Computed values

1. NF3/(2×2)-O/Ir(111) with a quarter monolayer of fcc-site O, molecularly adsorbed at 0.98 per nm²: rev-vdW-DF2 (remark: at best metastable, as a reacted form is lower in r2SCAN+rVV10) shortest N_ads–Ir_surf bond distance 2.02 angstrom